According to r2SCAN+rVV10, SrCaI4 (space group P2/m, #10) has a mean electron effective mass of 0.67 electron masses. At the r2SCAN+rVV10 level, gallium sesquiselenide (space group P6122, #178) shows a mean electron effective mass of 0.18 electron masses. At the r2SCAN+U level, Cd2MnPaO6 (space group P-1, #2) shows a mean electron effective mass of 5.10 electron masses. According to DFT (r2SCAN), RbCuCl2F (space group I4/mcm, #140) has a mean electron effective mass of 2.60 electron masses. According to r2SCAN+rVV10, NaAgHgBr4 (space group Imma, #74) has a mean electron effective mass of 0.27 electron masses. At the r2SCAN+rVV10 level, C12H8CdCl2N2 (space group C2/c, #15) shows a mean electron effective mass of 2.30 electron masses. At the DFT (r2SCAN) level, CdB5O7F3 (space group Cmc21, #36) shows a mean electron effective mass of 1.10 electron masses. At the DFT (r2SCAN) level, high-temperature monoclinic bismuth orthophosphate shows a mean electron effective mass of 0.67 electron masses. At the r2SCAN+rVV10 level, Cs2HgSiTe4 (space group I-42m, #121) shows a mean electron effective mass of 0.41 electron masses. According to DFT (r2SCAN), K5ReO6 (space group C2/m, #12) has a mean electron effective mass of 2.10 electron masses. At the DFT (r2SCAN) level, cubic hafnium diphosphate (space group Pa-3, #205) shows a mean electron effective mass of 1.10 electron masses. According to DFT (r2SCAN), lanthanum(III) formate (space group R3m, #160) has a mean electron effective mass of 2.60 electron masses. At the r2SCAN+rVV10 level, RbUOS2 (space group P21/m, #11) shows a mean electron effective mass of 32.00 electron masses. At the r2SCAN+rVV10 level, Y2Se2S (space group C2/m, #12) shows a mean electron effective mass of 0.74 electron masses. According to r2SCAN+U, FeP2TeO8 (space group P-1, #2) has a mean electron effective mass of 2.40 electron masses. At the DFT (r2SCAN) level, Na6MnS4 (space group P63mc, #186) shows a mean electron effective mass of 0.37 electron masses. According to DFT (r2SCAN), Cs2ZrMo3O12 (space group C2/c, #15) has a mean electron effective mass of 2.10 electron masses. According to r2SCAN+rVV10, Pb2Sb2Te5 (space group P-3m1) has a mean electron effective mass of 0.28 electron masses. At the r2SCAN+rVV10 level, CuPO3F·2H2O (space group P21/c, #14) shows a mean electron effective mass of 26.00 electron masses. According to r2SCAN+rVV10, C12H18MoS6 (space group P-1, #2) has a mean electron effective mass of 5.20 electron masses. According to DFT (r2SCAN), wurtzite cadmium monoxide (space group P63mc, #186) has a mean electron effective mass of 0.08 electron masses. In experiments on CdO (Fm-3m), the electron mass is 0.3 m_e. According to DFT (r2SCAN), Zn3BeSe4 (space group I-42m, #121) has a mean electron effective mass of 0.17 electron masses. At the r2SCAN+rVV10 level, CsCdBrCl2 (space group P4/mmm, #123) shows a mean electron effective mass of 0.25 electron masses. At the r2SCAN+U+rVV10 level, LiFeBr3 (space group Ama2, #40) shows a mean electron effective mass of 3.10 electron masses.